Computed values

At the Eliashberg theory (on r2SCAN's linear response, with PBEsol's spin-orbit correction) level, Hf₂Nb₅Te₂ (I4/mmm) (spin-orbit: if heavy) shows a superconducting transition temperature from isotropic Eliashberg theory of 3.3 K, an anisotropic Eliashberg Tc with the r2SCAN functional (incl. SOC correction, if any) of 3.6 K, an EPC constant λ of 0.67, an ω_log (r2SCAN, with any SOC correction) of 13.9 meV, a r2SCAN electronic specific heat coefficient γ, including any spin-orbit correction of 22.20 mJ/(mol K²) and a London magnetic penetration depth of the defect-free crystal (r2SCAN plus any SOC correction) of 61 nm.
According to G0W0 from r2SCAN, Bi₃Se₄ (R-3m) (start: r²SCAN) has a G0W0 quasiparticle lifetime of electrons 2 eV above the Fermi level of 4.2 fs, a G0W0 electron inelastic mean free path at 2 eV of 2.5 nm and a G0W0 electron inelastic mean free path at 5 eV of 2.1 nm.
According to phonons alone in r2SCAN, at 300 K, LiSc₂Zn₄Al (P4/mmm) has an electron λ_mfp (300 K, r2SCAN) of 9.9 nm.
At the r2SCAN meta-GGA level, KTaS₂ (P6₃/mmc) shows a net magnetic moment μ of 0.00 μ_B/atom.
At the r2SCAN+rVV10 level, the (102) surface of MgHgCd2S4 (I-42m) shows a VBM depth below vacuum of 6.27 eV.
According to r2SCAN meta-GGA, the Ag₂HgGeSeS₃(0 0 1) surface (Cm) has an E_surf of 0.28 J/m2.
According to r2SCANh, Zr₂TiN₄ (I-42d) has a ΔHf of -1.65 eV atom⁻¹.
At the r2SCAN meta-GGA level, AlTaN2 (P63/mmc) (temperature: 300) shows a c-axis lattice thermal conductivity at 300 K from the Boltzmann transport equation with r2SCAN of 35.07 W m-1 K-1.